Calculated properties

Formula	Symmetry	System	Functional	Remark	Substitution energy E_sub [eV]
Ti3Nb3Si4	Amm2	Hf substituting for Ti (6-fold site), 1 in 9	vdW-DF3-opt1	doubtful: it includes the strain energy of another functional's geometry	0.07
tetragonal GaGe2Bi	#122	Al-on-Ge substitution, 1-in-16 replacement	DFT-HSE06	-	0.32